amorphous oxide of In and Zn in the atomic ratio 1:1, O atom (of a hydroxyl; neighbours Zn at 2.01 Å (which has 3 O), In at 2.17 Å (5 O); H at 1.001 Å; 1.0 Å from the defect) at an O vacancy holding two H (charge +2; as one H on metal and a hydroxyl; the missing O was bonded to 3 In and 1 Zn; nearest metals Zn at 1.8 Å, In at 2.2 Å, In at 2.3 Å, In at 2.8 Å and In at 3.0 Å) | r²SCAN (remark: such values missed their lab check; a learned potential made the glass; the sign means little, as η is near 1) | oxygen-17 quadrupolar coupling C_Q: -4.04 MHz | quadrupole asymmetry parameter η: 0.84
amorphous oxide of In and Ga in the atomic ratio 3:1, O atom (bonded to 3 In and 1 Ga; 3.41 Å from the defect) at interstitial H (charge +1; as a hydroxyl; nearest metals Ga at 2.4 Å, In at 2.6 Å, In at 2.7 Å, In at 3.4 Å and In at 3.6 Å) | r²SCAN (remark: such values missed their lab check; a learned potential made the glass) | oxygen-17 quadrupolar coupling C_Q: -1.64 MHz | quadrupole asymmetry parameter η: 0.78
amorphous Ga-Zn oxide (Ga:Zn = 1:2), O atom (bonded to 3 Ga; 2.68 Å from the defect) at an O vacancy holding one H (charge -1; as H on metal; the missing O was bonded to 1 Ga and 3 Zn; nearest metals Zn at 1.8 Å, Zn at 1.9 Å, Zn at 1.9 Å, Ga at 2.3 Å and Zn at 3.2 Å) | r²SCAN (remark: such values missed their lab check; a learned potential made the glass; metals trap two of the electrons, and in HSE06 such forms are almost never as stable as charge +1) | oxygen-17 quadrupolar coupling C_Q: 5.64 MHz | quadrupole asymmetry parameter η: 0.24
amorphous oxide of In and Zn in the atomic ratio 2:1, O atom (bonded to 3 In and 1 Zn; 2.84 Å from the defect) at interstitial H (charge -1; as a hydroxyl; nearest metals In at 2.5 Å, Zn at 2.5 Å, In at 2.6 Å, In at 2.7 Å and In at 3.0 Å) | HSE06 on r2SCAN geometries (remark: such values missed their lab check; a learned potential made the glass; it may ionize in a larger cell; metals trap two of the electrons, and in HSE06 such forms are almost never as stable as charge +1) | oxygen-17 quadrupolar coupling C_Q: 4.11 MHz
amorphous indium gallium zinc oxide with an atomic ratio of In:Ga:Zn = 1:2:1, O atom (bonded to 1 In, 1 Ga and 1 Zn at 1.82 to 2.12 Å), non-defective cell, melt-quench realization 7 | r2SCAN with semicore states (remark: such values missed their lab check; a learned potential made the glass) | oxygen-17 quadrupolar coupling C_Q: 4.54 MHz
amorphous indium gallium zinc oxide with an atomic ratio of In:Ga:Zn = 3:1:1, O atom (bonded to 2 In and 2 Zn; 3.75 Å from the defect) at an O vacancy (charge +2; the missing O was bonded to 2 In, 1 Ga and 1 Zn; nearest metals Zn at 2.3 Å, In at 2.5 Å, In at 2.7 Å, Ga at 2.9 Å and In at 3.1 Å) | LAK on r2SCAN geometries (remark: such values missed their lab check; a learned potential made the glass) | oxygen-17 quadrupolar coupling C_Q: 2.74 MHz
amorphous In-Ga-Zn oxide (In:Ga:Zn = 5:1:6), O atom (bonded to 3 In and 1 Zn; 3.87 Å from the defect) at interstitial H (charge +1; as a hydroxyl; nearest metals Zn at 2.4 Å, In at 2.5 Å, In at 2.6 Å, In at 2.7 Å and In at 3.0 Å) | HSE06 on r2SCAN geometries (remark: such values missed their lab check; a learned potential made the glass; the structure isn't a minimum in HSE06) | oxygen-17 quadrupolar coupling C_Q: 3.31 MHz
amorphous oxide of In and Ga in the atomic ratio 1:5, O atom (bonded to 3 Ga at 1.85 to 1.91 Å), non-defective cell, melt-quench realization 4 | r2SCAN with semicore states (remark: such values missed their lab check; a learned potential made the glass) | oxygen-17 quadrupolar coupling C_Q: 5.33 MHz
amorphous oxide of Ga and Zn in the atomic ratio 1:5, O atom (bonded to 4 Zn; 2.86 Å from the defect) at interstitial H (charge -1; as H on metal; nearest metals Zn at 1.7 Å, Zn at 1.8 Å, Zn at 2.8 Å, Zn at 3.3 Å and Zn at 3.4 Å) | r²SCAN (remark: such values missed their lab check; a learned potential made the glass; usually not the lowest form at this charge) | oxygen-17 quadrupolar coupling C_Q: 2.31 MHz | quadrupole asymmetry parameter η: 0.26
low-density amorphous InGaZnO$_{4}$ (4.75 g/cm³), O atom (bonded to 2 In and 1 Ga; 3.50 Å from the defect) at an O vacancy with one H 4.3 Å away (charge +1; as H on metal; the missing O was bonded to 2 In and 1 Ga; the metals nearest to the vacant site are Ga at 1.9 Å, In at 2.4 Å, In at 2.9 Å, Zn at 3.3 Å and Zn at 4.0 Å) | LAK on r2SCAN geometries (remark: such values missed their lab check; a learned potential made the glass) | oxygen-17 quadrupolar coupling C_Q: 4.47 MHz
amorphous oxide of In and Zn in the atomic ratio 1:5, O atom (bonded to 3 In and 1 Zn; 3.08 Å from the defect) at interstitial H (charge -1; as a hydroxyl; nearest metals Zn at 2.4 Å, Zn at 2.5 Å, Zn at 2.7 Å, Zn at 2.8 Å and In at 2.8 Å) | LAK on r2SCAN geometries (remark: such values missed their lab check; a learned potential made the glass; it may ionize in a larger cell; metals trap two of the electrons, and in HSE06 such forms are almost never as stable as charge +1; includes a lasting rearrangement of the glass) | oxygen-17 quadrupolar coupling C_Q: -2.13 MHz
amorphous indium gallium zinc oxide with an atomic ratio of In:Ga:Zn = 1:4:1, O atom (bonded to 1 In and 2 Ga; 2.69 Å from the defect) at an O vacancy holding one H (charge -1; as H on metal; the missing O was bonded to 3 Ga and 1 Zn; nearest metals Ga at 1.5 Å, Ga at 1.8 Å, Zn at 2.2 Å, Ga at 2.4 Å and Zn at 3.4 Å) | r²SCAN (remark: such values missed their lab check; a learned potential made the glass; it may ionize in a larger cell; metals trap two of the electrons, and in HSE06 such forms are almost never as stable as charge +1) | oxygen-17 quadrupolar coupling C_Q: 3.76 MHz | quadrupole asymmetry parameter η: 0.87
amorphous oxide of In and Zn in the atomic ratio 1:2, O atom (bonded to 1 In and 3 Zn; 2.90 Å from the defect) at an O vacancy holding one H (charge -1; as H on metal; the missing O was bonded to 3 In and 2 Zn; nearest metals In at 1.8 Å, Zn at 2.1 Å, In at 2.3 Å, In at 2.8 Å and Zn at 2.9 Å) | LAK on r2SCAN geometries (remark: such values missed their lab check; a learned potential made the glass; it may ionize in a larger cell; metals trap two of the electrons, and in HSE06 such forms are almost never as stable as charge +1) | oxygen-17 quadrupolar coupling C_Q: -3.00 MHz
amorphous indium gallium zinc oxide with an atomic ratio of In:Ga:Zn = 2:1:3, O atom (bonded to 1 In, 2 Ga and 1 Zn; 2.47 Å from the defect) at interstitial H (charge +1; as a hydroxyl; nearest metals Zn at 2.4 Å, Ga at 2.4 Å, In at 2.4 Å, Zn at 2.6 Å and In at 2.7 Å) | HSE06 on r2SCAN geometries (remark: such values missed their lab check; a learned potential made the glass; includes a lasting rearrangement of the glass) | oxygen-17 quadrupolar coupling C_Q: -3.49 MHz
Ga$_{2}$O$_{3}$ in the amorphous phase, O atom (bonded to 3 Ga; 2.67 Å from the defect) (the lower in coupling of 2 such) at an O vacancy holding two H (charge 0; as two H on metals; the missing O was bonded to 3 Ga; nearest metals Ga at 1.8 Å, Ga at 1.9 Å, Ga at 2.0 Å, Ga at 2.8 Å and Ga at 3.2 Å) | r²SCAN (remark: such values missed their lab check; a learned potential made the glass) | oxygen-17 quadrupolar coupling C_Q: 4.85 MHz | quadrupole asymmetry parameter η: 0.55
amorphous indium gallium zinc oxide with an atomic ratio of In:Ga:Zn = 5:1:3, O atom (bonded to 4 In; 3.28 Å from the defect) at an O vacancy holding one H (charge +1; as H on metal; the missing O was bonded to 2 In and 2 Zn; nearest metals Zn at 1.9 Å, Zn at 2.0 Å, In at 2.2 Å, In at 2.4 Å and Ga at 3.3 Å) | HSE06 on r2SCAN geometries (remark: such values missed their lab check; a learned potential made the glass) | oxygen-17 quadrupolar coupling C_Q: -3.11 MHz
amorphous Ga-Zn oxide (Ga:Zn = 2:1), O atom (bonded to 3 Ga; 2.91 Å from the defect) at an O vacancy (charge +2; the missing O was bonded to 2 Ga and 1 Zn; nearest metals Zn at 1.7 Å, Ga at 2.2 Å, Ga at 2.6 Å, Ga at 3.1 Å and Zn at 3.1 Å) | r²SCAN (remark: such values missed their lab check; a learned potential made the glass; includes a lasting rearrangement of the glass; the sign means little, as η is near 1) | oxygen-17 quadrupolar coupling C_Q: 5.46 MHz | quadrupole asymmetry parameter η: 0.93
amorphous Ga-Zn oxide (Ga:Zn = 5:1), O atom (bonded to 2 Ga and 1 Zn; 3.65 Å from the defect) at an O vacancy (charge 0; the missing O was bonded to 3 Ga; nearest metals Ga at 1.2 Å, Ga at 1.7 Å, Ga at 2.6 Å, Ga at 3.1 Å and Ga at 3.1 Å) | LAK on r2SCAN geometries (remark: such values missed their lab check; a learned potential made the glass; includes a lasting rearrangement of the glass) | oxygen-17 quadrupolar coupling C_Q: 4.93 MHz
amorphous indium gallium zinc oxide with an atomic ratio of In:Ga:Zn = 1:3:2, O atom (bonded to 1 In, 1 Ga and 1 Zn; 3.59 Å from the defect) at interstitial H (charge +1; as a hydroxyl; nearest metals Zn at 2.3 Å, Ga at 2.3 Å, Zn at 2.8 Å, Ga at 2.9 Å and Ga at 3.0 Å) | HSE06 on r2SCAN geometries (remark: such values missed their lab check; a learned potential made the glass; includes a lasting rearrangement of the glass) | oxygen-17 quadrupolar coupling C_Q: 6.76 MHz
amorphous indium gallium zinc oxide with an atomic ratio of In:Ga:Zn = 1:3:6, O atom (bonded to 4 Zn; 3.11 Å from the defect) at an O vacancy holding one H (charge -1; as H on metal; the missing O was bonded to 1 Ga and 2 Zn; nearest metals Ga at 1.8 Å, Zn at 1.9 Å, Zn at 2.5 Å, Ga at 2.9 Å and Zn at 3.4 Å) | HSE06 on r2SCAN geometries (remark: such values missed their lab check; a learned potential made the glass; it may ionize in a larger cell; metals trap two of the electrons, and in HSE06 such forms are almost never as stable as charge +1) | oxygen-17 quadrupolar coupling C_Q: -2.31 MHz
amorphous oxide of Ga and Zn in the atomic ratio 1:1, O atom (bonded to 1 Ga and 3 Zn at 1.92 to 2.18 Å), non-defective cell, melt-quench realization 4 | r2SCAN with semicore states (remark: such values missed their lab check; a learned potential made the glass) | oxygen-17 quadrupolar coupling C_Q: -2.49 MHz
amorphous indium gallium zinc oxide with an atomic ratio of In:Ga:Zn = 4:1:1, O atom (bonded to 3 In; 2.63 Å from the defect) at an O vacancy holding one H (charge -1; as H on metal; the missing O was bonded to 1 In and 2 Ga; nearest metals Ga at 1.6 Å, In at 1.7 Å, Ga at 2.1 Å, In at 3.5 Å and In at 3.6 Å) | LAK on r2SCAN geometries (remark: such values missed their lab check; a learned potential made the glass; it may ionize in a larger cell; metals trap two of the electrons, and in HSE06 such forms are almost never as stable as charge +1) | oxygen-17 quadrupolar coupling C_Q: 4.50 MHz
amorphous In-Ga oxide (In:Ga = 2:1), O atom (bonded to 1 In and 2 Ga; 2.76 Å from the defect) at an O vacancy (charge +2; the missing O was bonded to 2 In and 1 Ga; nearest metals Ga at 2.0 Å, In at 2.3 Å, In at 2.5 Å, Ga at 2.7 Å and In at 3.0 Å) | r²SCAN (remark: such values missed their lab check; a learned potential made the glass) | oxygen-17 quadrupolar coupling C_Q: -3.99 MHz | quadrupole asymmetry parameter η: 0.71
amorphous indium gallium zinc oxide with an atomic ratio of In:Ga:Zn = 1:1:4, O atom (bonded to 1 In, 1 Ga and 2 Zn; to 1 In, 1 Ga and 1 Zn without the defect; 2.76 Å from the defect) at an O vacancy holding two H (charge 0; as two H on metals; the missing O was bonded to 1 In, 1 Ga and 2 Zn; nearest metals Ga at 1.8 Å, Zn at 2.1 Å, In at 2.4 Å, Zn at 2.6 Å and Ga at 3.3 Å) | HSE06 on r2SCAN geometries (remark: such values missed their lab check; a learned potential made the glass; the sign means little, as η is near 1) | oxygen-17 quadrupolar coupling C_Q: -3.77 MHz